First-principles data

With r2SCAN+rVV10, we obtain for a surface Si atom (bonded to 4 O, and to N of the adsorbate; 1.4 Å below the adsorbate-free surface's top heavy atom) beside intact adsorbed SiMe2(NMe2)2 on dried a-SiO2 with strained, exposed Si atoms and 1.4 free OH groups per nm² (at a coverage of 0.69/nm²) (remark: one small patch, and a learned potential made the glass; the surface is metastable, as it has a lower form) a Si-O bond length (min) of 1.72 angstrom, a distance from Si to its farthest bonded O neighbor of 1.74 angstrom and a surface–adsorbate Si–N bond length of 1.95 angstrom.